Q: What does r2SCAN meta-GGA give for K2CaZr(C2O4)4·8H2O (space group I-4)?
A: The modulus of elasticity in shear is 10 GPa and the modulus of elasticity is 28 GPa.

Task: estimate the AFQMC on the volume (with the RPA's size correction) result for monoclinic MgBePN<sub>3</sub> (space group Cc).
Answer: AFQMC equilibrium volume 9.20 Å³/atom, volume correction ΔV/V from AFQMC 0.3 % and bulk modulus K calculated with AFQMC 196 GPa

Task: estimate the RPBE against the same mixture relaxed again result for tetragonal Ge<sub>2</sub>SiO<sub>6</sub> (space group P4<sub>2</sub>/mnm) (compare: mixture).
Answer: E<sub>RPBE</sub>(compound) − E<sub>RPBE</sub>(competing-phase mixture) 115 meV atom⁻¹

Task: estimate the r2SCAN meta-GGA result for trigonal MnIr<sub>2</sub> (space group P-3m1).
Answer: modulus of elasticity in shear 163 GPa and modulus of elasticity 407 GPa

Q: What does r2SCAN, at 300 K with vibrations give for tetragonal Sc<sub>7</sub>HfO<sub>4</sub>N<sub>4</sub> (space group P4/mmm)?
A: The mean atomic volume at T = 300 K (r²SCAN, lattice vibrations included) is 11.29 Å³/atom.

Q: What does r2SCAN meta-GGA give for tetragonal TaNb<sub>4</sub>Fe<sub>4</sub>P<sub>4</sub>(130) surface (space group I4/m)?
A: The surface energy γ is 2.38 J/m^2.

Q: What does r2SCAN meta-GGA give for tetragonal TcMn<sub>4</sub>Os<sub>5</sub> (space group P4/mmm)?
A: The bulk modulus is 247 GPa.

Task: estimate the r2SCAN+U result for trigonal Al<sub>2</sub>Mo<sub>4</sub>O<sub>9</sub> (space group P321).
Answer: formation energy -2.38 eV/atom